Compound; Case; Method; Remark; Result
the aqueous cleavage of the Ge-Si bond of Ge(SiH3)3-SiH3 (a cluster model of SiGe) by F⁻; 3 further explicit waters, etchant at 1 mol/L, direct path with no adduct; LC-ωPBE-D3(BJ)/SMD//B3LYP-D4; "this method missed its lab check; ωB97M-V's barriers for Ge and SiGe are far above those from measured etch rates"; "Gibbs free energy of activation ΔG‡ at 25 °C for the greatest climb from the reactants or any previously reached minimum 199.6 kJ mol⁻¹; common logarithm of the transition-state theory (TST) rate per bond per second in 1 molar etchant at 25 °C -22.2"
dissociation of adsorbed cyclo[CH₂CH₂CH₂CH₂CH₂CH₂] into cyclo[CH₂CH₂CH₂CH₂CH₂CH]* and H* on N/Ti-terminated TiN(100); -; harmonic transition-state theory on optB88-vdW//rev-vdW-DF2; the same calculation in rev-vdW-DF2 missed its lab check on barriers; "log10 kf(200 °C) in s⁻¹ -3.7; log10 kf(300 °C) in s⁻¹ -1.1; log10 kf(400 °C) in s⁻¹ 0.8; log10 of the reverse rate coefficient in s⁻¹ per surface site at 300 °C, for unit coverages of the reacting species 7.1; common logarithm of the reaction probability per molecule striking the surface from the gas at 300 °C -11.2"